DFT results

amorphous phase of InGaZnO4 (270 K/ps quench), O atom (bonded to 2 In and 2 Zn; 3.59 Å from the defect) at an O vacancy holding one H (charge -1; as H on metal; the missing O was bonded to 1 In, 1 Ga and 1 Zn; nearest metals Zn at 1.6 Å, In at 2.0 Å, Ga at 2.5 Å, Zn at 3.1 Å and Zn at 3.5 Å) | DFT-r2SCAN (remark: such values missed their lab check; a learned potential made the glass; it may ionize in a larger cell; metals trap two of the electrons, and in HSE06 such forms are almost never as stable as charge +1; includes a lasting rearrangement of the glass) | NQCC C_Q for ¹⁷O: 1.42 MHz | asymmetry parameter of the nuclear quadrupole interaction: 0.55